| formula | system | functional | remark | core-level In 3d binding-energy shift (relative to its element's mean in the defect-free film) [eV] |
|---|---|---|---|---|
| non-crystalline InGaZnO4 formed by cooling at 270 kelvin per picosecond | In atom (with a share of the trapped electrons; neighbours O at 2.13, 2.21, 2.25, 2.55 and 2.56 Å; nearest metal Ga at 2.62 Å; 2.05 Å from the defect) at an O vacancy holding one H (charge -1; as H on metal; the missing O was bonded to 1 In, 1 Ga and 2 Zn; nearest metals Zn at 1.8 Å, In at 2.0 Å, Ga at 2.2 Å, Zn at 2.3 Å and In at 3.4 Å) | HSE06 ΔSCF on r2SCAN geometries | not checked against measurements; a learned potential made the glass; it may ionize in a larger cell; metals trap two of the electrons, and in HSE06 such forms are almost never as stable as charge +1; includes a lasting rearrangement of the glass; without the cell's charged background, about 0.2 eV higher per unit of positive charge | -0.68 |